LAK gives HgNiO2 in R-3m, no. 166 (remark: doubtful: it includes the strain energy of another functional's geometry) a ΔEf of -0.72 eV per atom.
RPBE gives MnFePd3Ni3 in Amm2, no. 38 a ΔEf of -0.13 eV per atom.
r²SCAN+D4 predicts that Cd3S3O10 in P21, no. 4 (remark: doubtful: it includes the strain energy of another functional's geometry) has a ΔEf of -1.48 eV per atom.
SevenNet-l3i5 (machine-learned potential) predicts that RhPtCu6 in P-6m2, no. 187 has a ΔEf of -0.06 eV per atom.
PET-MAD-S 1.6 (machine-learned potential) predicts that CsKFCl in P4/mmm, no. 123 has a ΔEf of -2.42 eV per atom.
r2SCAN predicts that In2GaNAs2 in P3m1 (remark: doubtful: it includes the strain energy of another functional's geometry) has a ΔEf of 0.04 eV per atom.
WC gives In2Cu3Sn2 in C2/m, no. 12 (remark: doubtful: it includes the strain energy of another functional's geometry) a ΔEf of 0.11 eV per atom.
SCAN predicts that Hf3VO8 in C2/m, no. 12 (remark: doubtful: it includes the strain energy of another functional's geometry) has a ΔEf of -3.55 eV per atom.
AM05 predicts that BaAlGaO3F2 in P-62c, no. 190 (remark: doubtful: it includes the strain energy of another functional's geometry) has a ΔEf of -2.87 eV per atom.
rev-vdW-DF2 gives MoSeTe in P3m1 a ΔEf of -0.27 eV per atom.
LDA predicts that AgGaOTe in R3m, no. 160 has a ΔEf of -0.44 eV per atom.
LDA predicts that K2TaVO6 in Amm2 (remark: doubtful: it includes the strain energy of another functional's geometry) has a ΔEf of -2.91 eV per atom.
PET-OMAD-S (machine-learned potential) gives Ta3Al5 in Pmmm, no. 47 a ΔEf of -0.24 eV per atom.
vdW-DF predicts that Ga2NP in P3m1, no. 156 has a ΔEf of -0.23 eV per atom.
PBE gives HfZrN in Cmmm, no. 65 a ΔEf of -1.26 eV per atom.
revTPSS predicts that Ti2NbVSi4 in Pmmm has a ΔEf of -0.55 eV per atom.
PET-MAD-S 1.6 (machine-learned potential) gives LiMgF3 in Pm-3m, no. 221 a ΔEf of -3.03 eV per atom.
PET-OMat-S (machine-learned potential) gives NiTe in P63/mmc, no. 194 a ΔEf of -0.13 eV per atom. In the lab, NiTe (NiAs type, P63/mmc) shows a formation enthalpy of -37.6 kJ/mol (298 K).
PBE+D3(BJ) gives W2HfVS8 in Pmm2, no. 25 a ΔEf of -1.01 eV per atom.
PBE gives Al2InGaS6 in P-6m2, no. 187 (remark: doubtful: it includes the strain energy of another functional's geometry) a ΔEf of -0.56 eV per atom.
PET-OMAD-S+D3(BJ) (machine-learned potential) predicts that InSc2Al3N6 in Amm2, no. 38 has a ΔEf of -1.32 eV per atom.
PW91 gives Sn2Si3C5 in Cm, no. 8 (remark: doubtful: it includes the strain energy of another functional's geometry) a ΔEf of 0.25 eV per atom.
r²SCAN+rVV10 predicts that In2GaN2Sb in P3m1 (remark: doubtful: it includes the strain energy of another functional's geometry) has a ΔEf of -0.14 eV per atom.
SevenNet-l3i5 (machine-learned potential) predicts that Ge2BC2 in I4/mmm has a ΔEf of 0.82 eV per atom.